a-InGaZnO4 cooled at a rate of 3 × 10¹² K/s, Ga atom (bonded to 5 O; 3.00 Å from the defect) at an O vacancy holding two H (charge 0; as two H on metals; the missing O was bonded to 3 In and 1 Zn; nearest metals Zn at 1.9 Å, In at 2.2 Å, In at 2.2 Å, In at 2.3 Å and Ga at 3.1 Å)
functional: HSE06 on r2SCAN geometries
remark: such values missed their lab check; a learned potential made the glass
⁷¹Ga NMR quadrupolar coupling parameter C_Q: -18.1 MHz